DFT results

compound; system; theory; Ce IAO atomic charge [e]; sum of IAO partial charges over the atoms of the SO3 ligand [e]; average net charge per water ligand from IAO population analysis [e]; max q_IAO(H) [e]; Ce spin population
[Ce(SO3)(H2O)7]⁺ in aqueous solution; "capped square antiprismatic, doublet, ligand bound by 2 O; ligand, in any protonation state: sulfite"; ωB97M-V/SMD//B3LYP-D4 with no outer waters; 1.38; -1.33; 0.14; 0.427; 1.01